monoclinic Li₈SrCaBi₄ (space group #10) | LDA (remark: doubtful) | CBM effective mass 0.32 m_0
HfZrCTe (space group P63mc), P substituting for Te, 1 in 8 | PET-MAD-S 1.6 (machine-learned potential) | ΔE_sub -0.57 eV
Tl2MnBr2Cl4 (space group I4/mmm) | LDA | CBM effective mass 0.54 m_0
Y2PdGe (space group Amm2), (010) surface, 5.8 Å film | WC | near-Fermi-level density of states (DOS, window half-width ≈ 0.2 eV) 1.107 states/eV per atom
Mg6TeSe5 (space group C2/m) | LAK (remark: doubtful) | CBM effective mass 0.29 m_0
TiAuAl, (11-20)-cut slab, t ≈ 11 Å, outermost Al atoms replaced with In | v2-sregTM | near-Fermi-level density of states (DOS, window half-width ≈ 0.2 eV) 1.006 states/eV per atom
orthorhombic LiMnPO₄ (space group #63), Al_Mn center, substituted fraction x = 1/4 | r2SCAN (remark: not the ground state) | cell spin magnetic moment 14 μB | largest on-site spin moment 4.335 μB
orthorhombic Mg₃MoN₃(001) surface (space group #63), 4.4 Å thick layer | HSE06 | E_vac − E_CBM 2.60 eV
trigonal Sc₃NiGa₃Si₂ (space group #157), neutral Ni_Si center, pure-element reservoirs, 27-atom supercell | HSE06 (remark: doubtful: it includes the strain energy of another functional's geometry) | formation energy E_f -0.48 eV
TiCo2Sn (space group P4/mmm) | LDA | magnetic moment 0.27 Bohr magnetons per atom; vs observed: TiCo2Sn (phase not stated): saturation moment per atom 0.492 μB (5 K, SQUID magnetometry)
tetragonal YCo₂Ga₂ (space group #139) | r2SCAN | near-Fermi-level density of states (DOS, window half-width ≈ 0.2 eV) 0.496 states/eV per atom | G_Hill 56.23 GPa | Hill Young's modulus E_H 146.4 GPa | second-order elastic constant C11 194.7 GPa | second-order elastic constant C12 88.62 GPa | second-order elastic constant C13 89.50 GPa
trigonal SrYPt₂P₂(11-20) surface (space group #164), 8.2 Å thick layer | PBEsol | work function 3.96 eV
La2Ir2Ni (space group C2/m) | BEEF-vdW | near-Fermi-level density of states (DOS, window half-width ≈ 0.4 eV) 0.660 states/eV per atom
monoclinic In₃Ga₂Al₃As₈ (space group #8), Zn_Ga center (site 1 of 2), substituted fraction x = 1/6 | r2SCAN | a-axis lattice constant 7.127 Å | b 4.115 Å | unit cell dimension c 27.19 Å | average nearest-neighbor distance at the 4-coordinate dopant site 2.484 Å | relative change in volume per atom -0.172 %
trigonal WMoSe₂Te₂ (space group #164), Br_Te center (site 2 of 2), substituted fraction x = 1/16 | HSE06+D3(BJ) (remark: doubtful: it includes the strain energy of another functional's geometry) | ΔE_sub 0.33 eV
orthorhombic GeO (space group #29), free-standing 2D crystal, layer count 1 | r2SCAN+rVV10 | hole effective mass (harmonic mean over directions) 1.860 m_0
HfTaCN (space group P3m1), (11-20) surface, 9.3 Å film | PET-MAD-S 1.6 (machine-learned potential) | surface formation energy 3.22 J/m²
rhombohedral Ba₂AuO₂Br (space group #166), S_Br center, substituted fraction x = 1/4 | r2SCAN | theoretical widest band gap in the vicinity of the Fermi level 2.489 eV | theoretical ε(lowest unoccupied) − ε(highest occupied) 0.000 eV
PtPd2Te6 (space group P-3m1), neutral O interstitial, 36-atom cell | HSE06 | near-Fermi-level density of states (DOS, window half-width ≈ 0.4 eV) 0.352 states/eV per atom
trigonal TiCoGe (space group #157), Mo_Ge center (next to 3 Co and 6 Ti), substituted fraction x = 1/9 | r2SCAN | near-Fermi-level density of states (DOS, window half-width ≈ 0.4 eV) 0.720 states/eV per atom | spin polarization ratio near the Fermi energy 0.55 %
orthorhombic Cs₂Rb₂Na₈As₃P (space group #42) | r2SCAN | formation energy from the elements -0.48 eV atom⁻¹
rhombohedral Y₂CrFe (space group #160), Ni_Cr center, substituted fraction x = 1/7 | HSE06 | near-Fermi-level density of states (DOS, window half-width ≈ 0.4 eV) 0.625 states/eV per atom
tetragonal Cs₂NbOCl₅ (space group #107), neutral V_Cl center (site 2 of 2), 36-atom simulation cell | PBEsol (remark: doubtful) | cell spin magnetic moment 0.500 μB | largest on-site spin moment 0.174 μB
tetragonal Hg₂Zn₃S₄Se (space group #119) | LDA | hole effective mass (harmonic mean over directions) 0.181 m_0